Computed values

tetragonal Mn2IrAu in P4/nmm by r2SCAN → ΔHf -0.4 eV atom⁻¹
trigonal Li24CuZn7P4 in P3m1 by r2SCAN → ΔHf -0.4 eV atom⁻¹
orthorhombic SrSiO2(OH)2 in Fdd2 by r2SCAN → ΔHf -2.4 eV atom⁻¹
rhombohedral RbTlMgSnO4 in R3c by HSE06 → ΔHf -1.6 eV atom⁻¹